HfZrN2 (P3m1), at 12 GPa
functional: PBEsol
cell volume per atom: 11 Å³/atom